Ni2IrSn4 (space group No. 12) was studied in DFT (r2SCAN) (remark: metallic, and in good metals electrons carry most of the heat), where its K/G equals 2.35, its longitudinal speed of sound equals 4.41 km/s, its vt equals 2.30 km/s, its Debye sound velocity vD equals 2.57 km/s, its ΘD equals 289 K and its minimal lattice thermal conductivity (k_min) equals 0.71 W m⁻¹ K⁻¹.
Rb3In(IO3)6 (space group No. 2) was studied in DFT (r2SCAN), where its K/G equals 1.49, its longitudinal speed of sound equals 3.38 km/s, its vt equals 2.01 km/s, its Debye sound velocity vD equals 2.22 km/s, its ΘD equals 255 K and its minimal lattice thermal conductivity (k_min) equals 0.61 W m⁻¹ K⁻¹.
NiInGe (space group No. 216) was studied in DFT (r2SCAN), where its average volume per atom equals 17.4 Å3/atom.
Within DFT (r2SCAN), MnFe2Ru (space group I4/mmm) is found to have an interband part of Im ε(ω) at a photon energy of 3 eV of 22 and an interband part of Im ε(ω) at a photon energy of 5 eV of 8.1.
Pd3Au (space group Pmmn) was studied in DFT (r2SCAN), where its avg. Bader charge (Pd) equals 0.06 e and its avg. Bader charge (Au) equals -0.17 e.
Within DFT (r2SCAN), Cr3SnN (space group P-4m2) is found to have a main component Vzz of the EFG tensor at Sn of 4.47 ×10²¹ V/m², an asymmetry parameter η of the Sn EFG tensor of 0.00, a main component Vzz of the EFG tensor at N of -0.92 ×10²¹ V/m², an asymmetry parameter η of the N EFG tensor of 0.00, a magnitude of the N quadrupole coupling constant of 0.455 MHz and a position of the highest-frequency peak in the nitrogen NQR spectrum of 0.341 MHz.
SrGa2S4 (space group Cccm) was studied in DFT (r2SCAN), where its ⟨V_Bader⟩(Sr) equals 19.5 Å³, its ⟨V_Bader⟩(Ga) equals 12.1 Å³ and its ⟨V_Bader⟩(S) equals 30.2 Å³.
CsBa2SnS4Cl (space group I4/mcm) was studied in r2SCAN+rVV10 shifted to the HSE06 gap, where its refractive index at 589 nm (E ⊥ c) equals 2.14 and its refractive index at 589 nm for light polarized along c equals 2.25.